Calculated properties

Compound, Space group, Theory, Result
CaSn2S3, P-3m1, r2SCAN, mean atomic volume 24.5 Å3/atom
triclinic Ca2CrP3, P-1, LDA, density of states within about 0.4 eV of the Fermi energy 0.442 states/eV per atom